HSE06@PBE predicts that Ga3PAs2(010) surface (Imm2, No. 44) (5.9 Å thick) has an EA of 4.64 eV.
PBE+D3(BJ) gives 2H-zinc selenide(11-20) surface (11.9 Å thick) an EA of 3.68 eV. Experimentally, ZnSe (cubic, F-43m) has an electron affinity of 4.09 eV.
PBE+D3(BJ) predicts that a sheet of 1T-PtSe2 (P-3m1) (1 layer) has an EA of 4.29 eV.
PBEsol predicts that rock-salt lead sulfide(001) surface (9.0 Å thick) has an EA of 3.56 eV. As measured, PbS (Fm-3m) has an electron affinity of 4.6 eV (300 K).
LDA predicts that CuPt-ordered GaAlAs2(11-20) surface (8.1 Å thick) has an EA of 4.33 eV.
PBE+D3 predicts that a two-dimensional crystal of gamma-indium sulfide (P-3m1, No. 164) (3L) has an EA of 6.03 eV.
LDA gives a sheet of MoSSe (Cm) (3 layers) (remark: doubtful) an EA of 4.51 eV.
PBE predicts that a (10-10) surface slab of gallium nitride (~8 Å thick, outermost Ga replaced by Sc) has an EA of 2.14 eV.